| formula | case | theory | remark | result |
|---|---|---|---|---|
| amorphous HfO2 surface bearing 6.7 OH groups per nm² | reaction Hf(NMe2)4 → HfC8H24N4(H)* (in which the surface's O-H bond parts, with what it took from the surface in brackets; Hf(NMe2)4 = tetrakis(dimethylamido)hafnium) at a full inhibitor layer of butanoic acid (bound by nPrCOOH + OH* → C4H7O2* + H2O; 5.0 per nm²), 1.19 nm² supercell | ωB97M-V//r²SCAN+rVV10 | not checked against measurements; a higher saddle may lie on the way; a surface atom is drawn up, over an unknown barrier; an unconfirmed saddle; one patch of a glass that a learned potential made | apparent barrier (transition state vs. separated reactants) 2.48 eV; Ea from the adsorbed state 3.29 eV |
| amorphous SiO2 surface bearing 4.1 OH groups per nm² | reaction O-H* + Hf(NMe2)4 → O-Hf(NMe2)3* + HNMe2 (Hf(NMe2)4 = tetrakis(dimethylamido)hafnium) at a full inhibitor layer of octylphosphonic acid (bound by OctPO3H2 + OH* → PC8H18O3* + H2O; 4.1 per nm²), less one molecule per cell,, 1.45 nm² supercell | ωB97M-V//r²SCAN+rVV10 | not checked against measurements; an unconfirmed saddle; one patch of a glass that a learned potential made; the reference layer relaxed to a lower form; the slab has a lower form | apparent barrier (transition state vs. separated reactants) 0.08 eV; Ea from the adsorbed state 1.06 eV |
| bare TiN(100) | reaction AlHMe2 → C2H6Al* + H* (by C-H scission, on the surface's metal atoms; AlHMe2 = hydridodimethylaluminium) at a full inhibitor layer of butanethiol (bound by BuSH → C4H9S* + ½ H2; 5.6 per nm²), less one molecule per cell,, 1.78 nm² cell | r²SCAN+rVV10 | not checked against measurements; from a constrained structure, not a true saddle; the inhibitors move aside, over an unknown barrier; the reference layer relaxed to a lower form | apparent barrier (transition state vs. separated reactants) 0.17 eV; Ea from the adsorbed state 1.34 eV; inhibitor-induced shift in transition-state energy (inhibited minus uninhibited surface, each at its best site) 0.91 eV |
| pristine W(110) | reaction Hf(NMe2)4 → Hf(NMe2)3* + NMe2* (Hf(NMe2)4 = tetrakis(dimethylamido)hafnium) at a full inhibitor layer of butanethiol (bound by BuSH → C4H9S* + ½ H2; 6.1 per nm²), less one molecule per cell,, 1.48 nm² supercell | optB88-vdW//r²SCAN+rVV10 | not checked against measurements; from a constrained structure, not a true saddle; the reference layer relaxed to a lower form | apparent barrier (transition state vs. separated reactants) 4.56 eV; Ea from the adsorbed state 5.43 eV; inhibitor-induced shift in transition-state energy (inhibited minus uninhibited surface, each at its best site) 7.52 eV |
| pristine Pt(111) | reaction MoO2Cl2 → MoO2Cl* + Cl* at a full inhibitor layer of butylphosphonic acid (bound by BuPO3H2 → PC4H10O3* + ½ H2; 4.8 per nm²), less one molecule per cell,, 1.67 nm² supercell | optB88-vdW//r²SCAN+rVV10 | not checked against measurements; an unconfirmed saddle; the reference layer relaxed to a lower form | apparent barrier (transition state vs. separated reactants) -1.00 eV; Ea from the adsorbed state 0.84 eV; inhibitor-induced shift in transition-state energy (inhibited minus uninhibited surface, each at its best site) 0.11 eV |
| distorted bare cubic TaN(100) surface | reaction [C4H9O3P]H* + HfCl4 → [C4H9O3P]HfCl3* + HCl at a full inhibitor layer of butylphosphonic acid (bound by BuPO3H2 → PC4H10O3* + ½ H2; 5.2 per nm²), 1.54 nm² supercell | r²SCAN+rVV10 | not checked against measurements; a higher saddle may lie on the way; from a constrained structure, not a true saddle; the ideal slab's distortion is peculiar to this cell | apparent barrier (transition state vs. separated reactants) 1.96 eV; Ea from the adsorbed state 2.49 eV |
| pristine Ru(0001) | reaction [C2H3O2]* + Ru(acac)2(CO)2 → [C2H3O2]Ru(acac)2(CO)* + CO (Ru(acac)2(CO)2 = bis(acetylacetonato)dicarbonylruthenium) at a full inhibitor layer of acetic acid (bound by AcOH → C2H3O2* + ½ H2; 7.6 per nm²), less one molecule per cell,, 1.57 nm² supercell | optB88-vdW//r²SCAN+rVV10 | not checked against measurements; an unconfirmed saddle; the top may be a constrained point on the way into the layer | apparent barrier (transition state vs. separated reactants) 1.82 eV; Ea from the adsorbed state 2.91 eV |
| amorphous MoO3 with 4.1 OH/nm² (model of the native oxide on Mo) | reaction O-H* + Hf(NMe2)4 → O-Hf(NMe2)3* + HNMe2 (Hf(NMe2)4 = tetrakis(dimethylamido)hafnium) at a full inhibitor layer of 3-hexyne (bound by hexyne + H* → C6H11*; 2.7 per nm²), less one molecule per cell,, 1.46 nm² supercell | r²SCAN+rVV10 | not checked against measurements; a surface atom is drawn up, over an unknown barrier; from a constrained structure, not a true saddle; one patch of a glass that a learned potential made | apparent barrier (transition state vs. separated reactants) -1.28 eV |
| pristine Cu(100) | reaction Ru(tmm)(CO)3 → Ru(tmm)(CO)2* + CO* (Ru(tmm)(CO)3 = tricarbonyl(trimethylenemethane)ruthenium) at a full inhibitor layer of (dimethylamino)trimethylsilane (bound by SiMe3(NMe2) → SiC5H14N* + ½ H2; 2.0 per nm²), less one molecule per cell,, 1.01 nm² supercell | rev-vdW-DF2//r²SCAN+rVV10 | not checked against measurements | apparent barrier (transition state vs. separated reactants) -0.53 eV; Ea from the adsorbed state 0.27 eV; inhibitor-induced shift in transition-state energy (inhibited minus uninhibited surface, each at its best site) -0.03 eV; energy of the adsorbed products relative to the separated reactants -1.28 eV |
| H-passivated 4H-SiC(0001) with one H atom per top-layer Si | reaction Si-H* + MoF6 → Si-F* + MoHF5, 0.98 nm² supercell | optB88-vdW//r²SCAN+rVV10 | r2SCAN+rVV10 missed its lab check on barriers; on the hexagonally stacked one of this polytype's two terraces | apparent barrier (transition state vs. separated reactants) 1.07 eV |
| a-Al2O3 (7.2 OH/nm²) bearing O-Ru(EtCp)* formed by O-H* + Ru(EtCp)(dmpd) → O-Ru(EtCp)* + Hdmpd | reaction Ru(EtCp)* + H2 → RuH(EtCp)* + H* (with that H on an atom that held the fragment), 1.11 nm² supercell | rev-vdW-DF2//r²SCAN+rVV10 | not checked against measurements; one patch of a glass that a learned potential made; the slab has a lower form | apparent barrier (transition state vs. separated reactants) 0.61 eV; energy of the adsorbed products relative to the separated reactants 0.19 eV |
| adsorbate-free (111) surface of CoSi2 whose outermost trilayer is Si-Co-Si | reaction [C6H6N]* + Ru(tmm)(CO)3 → [C6H6N]Ru(tmm)(CO)2* + CO (Ru(tmm)(CO)3 = tricarbonyl(trimethylenemethane)ruthenium) at a full inhibitor layer of aniline (bound by aniline → C6H6N* + H*; 3.6 per nm²), less one molecule per cell,, 1.10 nm² supercell | r²SCAN+rVV10 | not checked against measurements; a lower path may exist; from a constrained structure, not a true saddle | apparent barrier (transition state vs. separated reactants) 1.65 eV |
| pristine Mo(110) | reaction [C8H17O3P]H* + MoO2Cl2 → [C8H17O3P]MoOCl2(OH)* at a full inhibitor layer of octylphosphonic acid (bound by OctPO3H2 → PC8H18O3* + ½ H2; 5.9 per nm²), less one molecule per cell,, 1.54 nm² supercell | rev-vdW-DF2//r²SCAN+rVV10 | not checked against measurements; an unconfirmed saddle; other bonds change too; the reference layer relaxed to a lower form | apparent barrier (transition state vs. separated reactants) 0.35 eV; Ea from the adsorbed state 1.11 eV |
| Si0.5Ge0.5(100), with OH on each dimer's Si and H on its Ge, on alternate sides of the row | reaction O-H* + MoO2Cl2 → O-MoO2Cl* + HCl at a full inhibitor layer of (dimethylamino)trimethylsilane (bound by SiMe3(NMe2) + H* → SiC3H9* + C2H7N; 3.3 per nm²), less one molecule per cell,, 1.22 nm² cell | rev-vdW-DF2//r²SCAN+rVV10 | not checked against measurements; one random arrangement of the alloy | apparent barrier (transition state vs. separated reactants) -0.02 eV; Ea from the adsorbed state 0.64 eV; inhibitor-induced shift in transition-state energy (inhibited minus uninhibited surface, each at its best site) 0.17 eV; energy of the adsorbed products relative to the separated reactants -0.20 eV; overall reaction energy, separated reactants to separated products -0.12 eV |
| pristine Co(0001) | reaction MoCl5 → MoCl4* + Cl* at a full inhibitor layer of ethanol (bound by EtOH → C2H5O* + ½ H2; 5.4 per nm²), 1.47 nm² supercell | optB88-vdW//r²SCAN+rVV10 | not checked against measurements; from a constrained structure, not a true saddle; the top may be a constrained point on the way into the layer | apparent barrier (transition state vs. separated reactants) -1.33 eV |
| amorphous Si3N4 with 4.3 NH2 and 4.3 NH per 100 Å² of surface | reaction N-H* + Ru(tmm)(CO)3 → N-Ru(CO)3(tmm·H)* (Ru(tmm)(CO)3 = tricarbonyl(trimethylenemethane)ruthenium) at a full inhibitor layer of 1,2-ethanedithiol (bound by ethanedithiol + NH2* → C2H5S2* + NH3; 3.4 per nm²), less one molecule per cell,, 1.16 nm² supercell | ωB97M-V//r²SCAN+rVV10 | not checked against measurements; from a constrained structure, not a true saddle; its edge-sharing tetrahedra may be unusually reactive; one patch of a glass that a learned potential made; the reference layer relaxed to a lower form; the slab has a lower form; the true top may be higher | apparent barrier (transition state vs. separated reactants) 0.55 eV; inhibitor-induced shift in transition-state energy (inhibited minus uninhibited surface, each at its best site) 0.00 eV |